Simulation summary

According to OFR2, SnCuPd$_2$ (P4/mmm) has a formation energy per atom of -0.35 eV/atom. According to r2SCAN, AuAg$_3$LaSi$_2$ (Amm2) (remark: doubtful: it includes the strain energy of another functional's geometry) has a formation energy per atom of -0.39 eV/atom. At the HSE06 level, Sn$_3$MgSr$_2$ (Cm) shows a formation energy per atom of -0.51 eV/atom. According to r2SCAN, PuTl$_2$Cl$_6$ (P$\bar{3}$m1) has a formation energy per atom of -1.73 eV/atom. At the N12 level, IrCu$_5$ (Cmmm) shows a formation energy per atom of 0.07 eV/atom. According to rSCAN, W$_2$AlLiO$_8$ (P$\bar{3}$m1) (remark: doubtful: it includes the strain energy of another functional's geometry) has a formation energy per atom of -2.52 eV/atom. According to MACE-MPA-0 (machine-learned potential), Hg$_2$SnPb$_2$Te$_5$ (R3m) has a formation energy per atom of -0.25 eV/atom. At the HSE06 level, Mg2Ta2Sc (I4/mmm) (remark: doubtful: it includes the strain energy of another functional's geometry) shows a formation energy per atom of 0.20 eV/atom. According to r2SCAN, Cu$_4$Co$_3$Ti$_3$ (P3m1) (remark: doubtful: it includes the strain energy of another functional's geometry) has a formation energy per atom of 0.16 eV/atom. According to PBEsol, RbCs$_3$I$_4$ (Im$\bar{3}$m) has a formation energy per atom of -1.68 eV/atom. At the LDA level, Ti<sub>6</sub>NbWFe<sub>4</sub> (I4/mmm, No. 139) (remark: doubtful: it includes the strain energy of another functional's geometry) shows a formation energy per atom of -0.31 eV/atom. At the r2SCAN level, GeSi$_4$C$_5$ (P3m1) shows a formation energy per atom of -0.21 eV/atom. At the PBEsol level, HfTi3Sn2 (P-3m1) shows a formation energy per atom of -0.34 eV/atom. According to r2SCAN, Hg$_2$CdMgTe$_4$ (R3m) has a formation energy per atom of -0.50 eV/atom. According to RPA@PBEsol, Zr$_2$Mn$_2$CGe$_2$ (I4/mmm) (remark: doubtful: it includes the strain energy of another functional's geometry) has a formation energy per atom of -0.61 eV/atom. According to PBEsol, ZnCo$_3$Re$_2$ (P$\bar{3}$m1) (remark: doubtful: this method may have relaxed the cell to another structure than the given one) has a formation energy per atom of 0.11 eV/atom. At the SevenNet-0+D3(BJ) (machine-learned potential) level, C$_{12}$H$_{10}$Cl$_2$CdN$_2$O$_4$ (P$\bar{1}$) shows a formation energy per atom of -0.46 eV/atom. According to MACE-MPA-0 (machine-learned potential), CoIrScB$_2$ (I$\bar{4}$m2) has a formation energy per atom of -0.65 eV/atom. At the rSCAN level, SrRu2GeAs (Fmm2) (Fmm2 order) (remark: doubtful: it includes the strain energy of another functional's geometry) shows a formation energy per atom of -0.66 eV/atom. At the HSE06 level, Rb2Pb3Te5 (C2/m) shows a formation energy per atom of -0.58 eV/atom. At the mBEEF level, MoWSe$_4$ (Pm) (remark: doubtful: it includes the strain energy of another functional's geometry) shows a formation energy per atom of -0.53 eV/atom. According to PET-OMat-S (machine-learned potential), Ru$_3$NiW (Cm) has a formation energy per atom of 0.04 eV/atom. At the r2SCAN level, PdFe$_3$Mn$_4$ (Fmmm) (remark: doubtful: it includes the strain energy of another functional's geometry) shows a formation energy per atom of 0.30 eV/atom. According to r2SCAN, ZnFe$_4$Ti (F$\bar{4}$3m) (remark: doubtful: it includes the strain energy of another functional's geometry) has a formation energy per atom of -0.01 eV/atom.